Computed values

## MnN (#139)
TM results
magnetic moment per atom: 0.0 μ_B/atom

## GaAlS2Se (Cm)
SG4 results
effective mass of electrons: 0.22 m₀

## BaMgPt₂Al (#119)
HSE06 results
heat of formation: -0.9 eV per atom

## Hf3PbO8 (Immm), -3% biaxial strain in the (001) plane
GGA-PBEsol results
volume: 12 Å^3/atom

## Sc₄Pt₄BiSb₃ (#215)
BEEF-vdW results
volume: 22 Å^3/atom

## Mn₂FeAl (#123)
r²SCAN results
remark: doubtful: it relaxed to a cell whose proportions differ from the given one's by over 8%
single-crystal elastic constant C12: 113.4 GPa
single-crystal elastic constant C13: 108.5 GPa
single-crystal elastic constant C33: 161.6 GPa
single-crystal elastic constant C44: 135.0 GPa
maximum local spin moment: 3.440 μ_B
isotropic Poisson ratio (VRH): 0.263

## Al₂InGaAsSb₃ (#38)
r²SCAN results
volume: 29 Å^3/atom

## Ti₃ZnCo₂ (#123)
PET-OMat-S (machine-learned potential) results
single-crystal elastic constant C44: 52.02 GPa
isotropic Poisson ratio (VRH): 0.371
v_L (polycrystal): 5.417 km/s
polycrystalline transverse sound velocity: 2.455 km/s
θ_D^el: 342.0 K

## Rb₂AsCl₅ (#107), lattice parameters set to Rb₂AsBr₅ values
GGA-PBEsol results
ε_∞ (isotropic average): 2.688
mean long-wavelength refractive index: 1.640
double refraction (n_e − n_o): -0.145

## TaGe2 (I4/mmm)
r²SCAN results
remark: without LO-TO splitting
highest-frequency Γ mode without LO–TO splitting: 223 cm^-1

## Ca₂HgZnSe₄ (#160)
vdW-DF2 results
heat of formation: -1.1 eV per atom

## VPb₂Br₆ (#12), lattice parameters set to VPb₂I₆ values
rMS-RPBEl results
magnetic moment per atom: 0.3 μ_B/atom

## Pb₃Sn₃S₄Se₂ (#156), +1% [0001] uniaxial strain
r²SCAN results
cell parameter a: 4.194 Å
lattice parameter c: 21.12 Å
density ρ: 6.523 g/cc
avg. NN distance r_NN: 2.883 Å
min. Pb–1NN distance: 2.880 Å
maximum distance from Pb to its first-shell neighbors: 3.136 Å

## BP (#194)
HSE03 results
calculated band-gap energy: 0.0 eV
lab value: BP (F-43m): band gap 2.0 eV (298 K)

## BaSrCaB2O6 (Cm)
r²SCAN results
calculated lowest direct band-gap energy E_dir: 4.633 eV

## W2IrPt (Pmmm)
r²SCAN results
volume: 15 Å^3/atom

## Ca5TeSe4 (Immm)
TPSSh results
calculated lowest direct band-gap energy E_dir: 2.606 eV

## SrRuTeO₆ (#149), -0.8% [0001] uniaxial strain
r²SCAN results
volume: 14 Å^3/atom

## Mg₃ZnSi₂O₈ (#8), +3% [001] uniaxial strain
HSE06 results
volume: 9 Å^3/atom

## Hg₄STeSe₂ (#8)
r²SCAN results
density ρ: 7.742 g/cc
avg. NN distance r_NN: 2.636 Å
cell parameter a: 16.26 Å
cell length b: 4.401 Å
lattice parameter c: 7.563 Å
cell angle beta (conventional cell): 117.4 °

## ZrAuGa (#216)
r²SCAN results
volume: 20 Å^3/atom

## Bi₂S₂Te (#12)
vdW-DF2 results
volume: 33 Å^3/atom

## BeZn₄Se₄Te (#8)
PET-OMAD-S (machine-learned potential) results
remark: without LO-TO splitting
highest-frequency Γ mode without LO–TO splitting: 467 cm^-1

## TiNbRu₂ (#123), [100], [001] shear strain component = +2.4%
AM05 results
electronic density of states near the Fermi level (within about 0.2 eV): 0.996 states/eV per atom
average v_F: 3.279 10⁵ m/s
E_strained − E_unstrained: 2.430 meV per atom
shear stress τ: 2.163 GPa

## SrSiP₂ (#122)
PET-OMat-S (machine-learned potential) results
single-crystal elastic constant C44: 24.14 GPa
highest Gamma-point phonon wavenumber of the calculated cell: 470.5 cm^-1
isotropic Poisson ratio (VRH): 0.298
v_L (polycrystal): 5.149 km/s
polycrystalline transverse sound velocity: 2.761 km/s
θ_D^el: 321.9 K

## Li2TiO3 (Cmmm)
r²SCAN results
hole effective mass (harmonic mean over directions): 1.405 m₀

## Ti₂AgIn (#123)
SevenNet-l3i5 (machine-learned potential) results
compression modulus: 104 GPa

## CoSr2I6 (C2/m)
rVV10 results
volume: 36 Å^3/atom

## SrBi₂O₆ (#162), at 12 gigapascals
PBE0 results
calculated lowest direct band-gap energy E_dir: 3.889 eV

## TaWV2Ge2 (P4mm)
PET-MAD-S 1.6 (machine-learned potential) results
volume: 15 Å^3/atom

## MgIr₂Al₃ (#123)
HSE06 results
remark: doubtful: it includes the strain energy of another functional's geometry
heat of formation: -0.7 eV per atom

## Ru₂CuNi (#25)
MACE-MPA-0 (machine-learned potential) results
compression modulus: 212 GPa